Calculated properties

Task: estimate the detailed balance with unit sticking on optB88-vdW//rev-vdW-DF2 result for CH3CH2OH adsorbed on Ni(111) (remark: the same calculation in rev-vdW-DF2 missed its lab check on binding energies).
Answer: desorption rate constant at 200 °C, log10(k/s⁻¹) 9.1, desorption rate constant at 300 °C, log10(k/s⁻¹) 10.3 and desorption rate constant at 400 °C, log10(k/s⁻¹) 11.1

Task: estimate the LAK ΔSCF on r2SCAN geometries result for a metal with a share of the trapped electrons at an O vacancy (charge 0) in amorphous InGaZnO_x (In/Ga/Zn molar ratio 4/2/3) (remark: not checked against measurements; a learned potential made the glass; some sites may ionize in a larger cell; some sites include a lasting rearrangement of the glass).
Answer: In 3d BE shift vs. the defect-free film's In mean (average of the 7 sites with 5 O as bonded neighbors) -0.41 eV

Task: estimate the r2SCAN+rVV10 result for the reaction Hf-O + H2O → Hf-OH + H-O of one molecule with one Hf-O bond in amorphous Hf2Si2O5N2 (at the bond with the lowest transition state found) (remark: barely checked against measurements; a learned potential made the glass; probably about 0.2 eV too low, to judge by coupled cluster on molecules; the search is unsure in glasses with a metal; the attacked bond doesn't fully break).
Answer: activation energy E_a from the lowest-energy pre-reaction state at the bond 0.79 eV

Q: What does r2SCAN+rVV10 give for Sc-doped wurtzite AlN with Sc on 50% of cation sites ((0001) film at +2% biaxial strain, one quasi-random Al24Sc24N48 cell, lowest unconstrained path found for polarization reversal in 48 formula units) (remark: not checked against measurements)?
A: The energy barrier for polarization reversal is 10.3 meV per formula unit.

Task: estimate the B2GP-PLYP-D3(BJ)//ωB97X-D3(BJ) result for the ionizing electron–molecule collision e + Se(SH) → SH + Se⁺ + 2e in the gas phase (remark: not checked against measurements).
Answer: thermochemical threshold at 0 K 12.26 eV

Task: estimate the harmonic transition-state theory on optB88-vdW//rev-vdW-DF2 result for the reaction SiOH* → OH* + Si* on Ru/Si-terminated CsCl-type RuSi(110) (remark: the same calculation in rev-vdW-DF2 missed its lab check on barriers; no saddle was found on the path).
Answer: base-10 logarithm of the forward reaction rate constant in s⁻¹ at 200 °C 0.2, base-10 logarithm of the forward reaction rate constant in s⁻¹ at 300 °C 2.5, base-10 logarithm of the forward reaction rate constant in s⁻¹ at 400 °C 4.1 and base-10 logarithm of the per-site reverse rate constant in s⁻¹ at 300 °C and unit coverages 10.3

Task: estimate the r2SCAN result for an O atom (bonded to 4 In; 2.92 Å from the defect) at an O vacancy (charge +2; the missing O was bonded to 4 In; nearest metals In at 2.0 Å, In at 2.4 Å, In at 2.5 Å, In at 2.7 Å and In at 3.2 Å) in amorphous In2O3 (remark: such values missed their lab check; a learned potential made the glass; includes a lasting rearrangement of the glass).
Answer: electric quadrupole coupling constant C_Q of the O-17 nucleus 2.59 MHz and quadrupole asymmetry parameter η 0.40

Task: estimate the optB88-vdW//rev-vdW-DF2 result for Ir(CH3C(O)CC(CH3)O)(cod) adsorbed on Ir(111) (cod: 1,5-cyclooctadiene) (remark: the same calculation in rev-vdW-DF2 missed its lab check).
Answer: E_f (vs. Ir(s), CH₄(g), H₂O(g), H₂(g)) 10.85 eV

Task: estimate the TASK result for V_O–H complex near the a-Al₂O₃/a-InGa₃Zn₂O₈ interface (0.3 Å into the amorphous InGa3Zn2O8 from interface 1) (remark: one site in one model; one charge is only metastable; the passivant doesn't stay bonded at the defect; includes a wider rearrangement of the stack; its depth differs with its charge; the same calculation in HSE06 missed its lab check).
Answer: Fermi level above the amorphous InGa₃Zn₂O₈ VBM at which charge states +3 and +2 have equal formation energy 3.87 eV

Q: What does PBEsol give for a single Cu adatom on Ta(110) with Ti in a quarter of its top layer (remark: not checked against measurements; the added element's arrangement is assumed)?
A: The surface migration energy by the hopping mechanism, easiest direction is 0.359 eV.

Task: estimate the r2SCAN+rVV10 result for single Rh atom on freestanding monolayer 1H-MoS₂ with one Mo and three adjacent S atoms removed from the upper face (remark: not checked against measurements; the top is a crossing of two electronic states; assumes that the spin changes freely; leaving the opening costs more).
Answer: activation energy for passing through the sheet from above, starting from the landing site 0.15 eV and crossing barrier from the lower face to the upper face, with the landed adatom as initial state 0.10 eV

Q: What does ωB97X-D3(BJ) give for gaseous HC3N⁻ (doublet, anion of: cyanoacetylene)?
A: The highest Hirshfeld spin population on one C atom that bears no H is 0.30 and the Hirshfeld ρ_s(N) is 0.13.

Q: What does optB88-vdW//rev-vdW-DF2 give for NO adlayer on Si-terminated TaSi₂(101̄2) (1.53 nm² cell) (remark: not checked against measurements; the surface itself rearranges)?
A: The mean adsorption energy per adsorbate at 0.7 per nm² (negative values mean binding) is -3.00 eV, the mean adsorption energy per adsorbate at 2.6 per nm² (negative values mean binding) is -2.83 eV, the mean adsorption energy per adsorbate at 3.9 per nm² (negative values mean binding) is -2.71 eV and the mean adsorption energy per adsorbate at 7.9 per nm² (negative values mean binding) is -2.47 eV.

Q: What does RPBE//rev-vdW-DF2 give for the reaction Mo(PF3)3* → Mo(PF3)2* + PF3* on Mo(110) (remark: this method puts whole depositions too far uphill)?
A: The reaction energy for separately adsorbed reactants and products is -1.03 eV.

Q: What does r2SCAN give for the O-site N dopant in amorphous InGaZnO (In/Ga/Zn = 1/4/1) (at an O site originally bonded to Ga at 1.91 Å, Zn at 1.92 Å, In at 2.44 Å) (remark: a learned potential made the glass; not checked against measurements, and a related check on crystals missed; a single hole may be bound too weakly; one site in one model)?
A: The (+1/0) thermodynamic transition level below the conduction band edge is 0.99 eV, the (0/-1) thermodynamic transition level below the conduction band edge is 0.73 eV, the (+1/0) thermodynamic transition level above the valence band edge is 0.99 eV and the (0/-1) thermodynamic transition level above the valence band edge is 1.25 eV.

Task: estimate the r2SCAN on HSE06 geometries result for Cu on Ti's site in rutile TiO2 (P42/mnm) (charge -2, spin 1/2, about C2h symmetry, nucleus: O with 2 Ti at 1.85 Å and 1 Cu at 2.09 Å, 2.09 Å from the atom with the most spin, mean of 2 alike) (remark: in a test radical the isotropic part was over 25% off the all-electron value).
Answer: Fermi contact hyperfine coupling a_iso of ¹⁷O -9.01 MHz and anisotropic ¹⁷O hyperfine coupling constant b (A∥ = a + 2b) -2.69 MHz

Task: estimate the r2SCAN+rVV10//rev-vdW-DF2 result for the reaction Ni(EtCp)2* → Ni(cyclo[C(CHCH3)CHCHCHCH])(EtCp)* + H* on Ni/Si-terminated NiSi(111) (remark: the same calculation in rev-vdW-DF2 missed its lab check).
Answer: reaction barrier measured from the adsorbed reactant 1.00 eV and transition-state energy referenced to the vapor-phase reactant -1.03 eV

Task: estimate the one-shot HSE06 on r2SCAN+rVV10 orbitals and geometries result for a free-standing (100) slab of polar orthorhombic (Pca21) ZrO₂ with 6 cation layers (polar axis c, 1×2 cell, bare, doped with 1 Sr for Zr and 1 O vacancy per 51 Å² cell, dopants in the outermost cation layer) (remark: not checked against measurements).
Answer: solution energy relative to rock-salt SrO and monoclinic ZrO₂ -0.681 eV per Sr

Task: estimate the r2SCAN+rVV10 result for one NH3 molecule in organosilicate glass (SiCOH) with CH3/Si = 1 (Si₂₂C₂₂O₃₃H₆₆ model) (at one cell's bottleneck, centred 1.61 Å from the nearest atom of the undisturbed glass, closest contact H to H 1.97 Å, at the transition state) (remark: the glass is a bond-switching model; one of the path's saddles is unconfirmed, so the barrier may be too low; a lower path may be missing; the top is approximate, as no saddle converged).
Answer: harmonic wavenumber ν̃ of the 7th highest guest mode in a rigid glass matrix 330 cm-1, harmonic wavenumber ν̃ of the 8th highest guest mode in a rigid glass matrix 280 cm-1, harmonic wavenumber ν̃ of the 9th highest guest mode in a rigid glass matrix 240 cm-1, harmonic wavenumber ν̃ of the 10th highest guest mode in a rigid glass matrix 190 cm-1 and harmonic wavenumber ν̃ of the 11th highest guest mode in a rigid glass matrix 130 cm-1

Q: What does r2SCAN+rVV10 give for polar orthorhombic (Pca21) HfO2 with Ti on 12.5% of the cation sites ((111) film at +2% biaxial strain, one quasi-random Hf28Ti4O64 cell, single domain, axis 1 the long one and 3 along the polarization as counted from fluorite)?
A: The e33^clamped-ion is 0.58 C/m2, the ion-relaxation contribution to e33 is -4.08 C/m2 and the clamped-ion C33 is 445 GPa.

Q: What does r2SCAN give for a Li–H defect pair (Li_{Ga}–Hᵢ) in beta-gallium oxide (#12) (charge +1, at a 4-fold site of Ga, Cs symmetry) (remark: further local modes may be missing)?
A: The H–O bond length at the defect is 0.970 Å, the H···A distance (A = nearest acceptor faced by the defect H, here O) is 2.259 Å and the net integrated spin magnetization is 2 μB.

Q: What does r2SCAN-D4//PBE0-D3(BJ) give for the gas-phase reaction SiH3Cl + NH3 → SiH2Cl(NH2) + H2?
A: The enthalpy of reaction at 298 K is -57.4 kJ/mol.

Task: estimate the rev-vdW-DF2 result for the bond-breaking step that turns adsorbed AlH(CH₃)₂F into adsorbed Al(CH₃)₂F plus hydrogen adatom on Al/Ir-terminated IrAl(110) (remark: this method puts whole depositions too far uphill; a bond is so stretched that an adsorbate may be little more than its pieces).
Answer: reaction energy for separately adsorbed reactants and products -0.07 eV

Task: estimate the r2SCAN+rVV10 with PBEsol's Born charges and ε∞ result for TiO₂ (rutile) ((101) film clamped to the lattice of SnO2, space group Pc, the ideal rutile cell's axes, single domain at 0 K and fixed strain) (remark: this method missed its lab check; the cell is polar, so this may be a frozen ferroelectric's response; undoped rutile TiO2 comes out much too soft).
Answer: average static dielectric constant 94.3, out-of-plane static dielectric constant 182, ε_s along a 82.5, static dielectric constant along b 54.8 and static relative permittivity along the c axis 146

Task: estimate the r2SCAN + SOC result for VRh (#123) (r2SCAN structure) (remark: the lattice has imaginary phonons at 295 K in one or more functionals).
Answer: ballistic-limit conductance per cross-sectional area, current crossing the (001) plane 1.22 ×10¹⁵ S/m², ballistic-limit conductance per cross-sectional area, current crossing the (100) plane 1.35 ×10¹⁵ S/m², ballistic-limit conductance per cross-sectional area, current crossing the (110) plane 1.50 ×10¹⁵ S/m², ballistic-limit conductance per cross-sectional area, current crossing the (101) plane 1.42 ×10¹⁵ S/m² and ballistic-limit conductance per cross-sectional area, current crossing the (111) plane 1.51 ×10¹⁵ S/m²

Q: What does r2SCAN give for an In atom (neighbours O at 2.10, 2.13, 2.15 and 2.17 Å; nearest metal Zn at 3.01 Å; 2.05 Å from the defect) with the most spin in its sphere at an O vacancy (charge +1; the missing O was bonded to 1 In and 3 Zn; nearest metals Zn at 1.8 Å, In at 2.0 Å, Zn at 2.5 Å, Zn at 2.8 Å and Zn at 3.7 Å) in amorphous InGaZnO_x (In/Ga/Zn molar ratio 5/1/6) (remark: not checked against measurements; a learned potential made the glass; it may ionize in a larger cell; this method's Ga and In couplings were 30 to 70% too small in two measured radicals; the isotropic part lacks core polarization; this form is never the stable one in HSE06)?
A: The ¹¹⁵In isotropic hyperfine coupling constant is 2658 MHz, the ¹¹⁵In hyperfine interaction along the principal axis of weakest coupling is 2585 MHz, the middle eigenvalue of the In-115 hyperfine matrix (ordered by magnitude) is 2588 MHz and the largest-magnitude principal value of the ¹¹⁵In hyperfine tensor is 2801 MHz.

Task: estimate the HSE06 on r2SCAN+rVV10 geometries result for monoclinic Hf₀.₅Zr₀.₅O₂ of space group P21/c doped with Y (3.12% of cation sites) and Ga (3.12% of cation sites), compensated by vacancies on 1.56% of O sites (stress-free, one quasi-random Hf15Zr15YGaO63 cell) (remark: not checked against measurements).
Answer: relative energy (polar Pca2_1 phase = 0) -59.5 meV per formula unit

Task: estimate the scalar-relativistic PBE0 result for a pair of neutral Rb and Xe atoms in vacuum (lowest electronic state found, relative to the separate atoms) (remark: not checked against measurements).
Answer: pair potential V(r) at r = 2.2 Å 6.624 eV, pair potential V(r) at r = 2.4 Å 3.635 eV, pair potential V(r) at r = 2.6 Å 1.979 eV, pair potential V(r) at r = 2.8 Å 1.075 eV, pair potential V(r) at r = 3 Å 0.587 eV and pair potential V(r) at r = 3.25 Å 0.282 eV

Task: estimate the ωB97M-V//r2SCAN+rVV10 result for the reaction Sc(NH3)* + 3 F* → Sc vacancy + ScF3(NH3)(g) at a top Sc atom (originally bonded to 5 F) on ScF3(100) at its fivefold site (1.62 nm² cell) (remark: not checked against measurements; the vacancy's form may be peculiar to r2SCAN+rVV10).
Answer: energy required for desorption of the etch product 5.81 eV

Task: estimate the HISS result for the Cl-for-O substitution in amorphous In-Ga oxide with 3 In to every 1 Ga (at an O site originally bonded to Ga at 1.84 Å, Ga at 1.88 Å, In at 2.18 Å) (remark: a learned potential made the glass; not checked against measurements; one site in one model).
Answer: O-vacancy filling reaction energy vs. ½Cl₂ (q_empty = 0, q_filled = +1, E_F at CBM, favorable below zero) -1.72 eV and O-vacancy filling reaction energy vs. ½Cl₂ (q_empty = +2, q_filled = +1, E_F at CBM, favorable below zero) -2.06 eV

Task: estimate the r2SCAN result for fcc iridium(111) electrodes sandwiching roughly 5 Å of melt-quenched TiN (the lowest in energy of 3 small samples, listed from the bottom up, close-packed rows parallel, the two leads aligned) (remark: a learned potential made the glass; the film has reacted with the leads).
Answer: mean Bader charge of the interlayer's Ti atoms 1.82 e and mean Bader charge of the interlayer's N atoms -1.51 e

Q: What does CCSD(T)//ωB97X-D3(BJ) give for the gas-phase dissociative ionization e⁻ + TeMe(SiH3) → Te(SiH3) + CH3⁺ + 2 e⁻ (remark: not checked against measurements)?
A: The thermochemical threshold at 0 K is 11.98 eV.